Calculations on a Fe_Co center in CoCuF6 (R-3) (1 in 4) with DFT (r2SCAN) (remark: doubtful) yield a lattice parameter a of 4.959 Å, a cell parameter along the c axis of 13.18 Å, an average bond length at the dopant site (6 nearest neighbors) of 1.896 Å and a change in cell volume per atom of 1.123 %.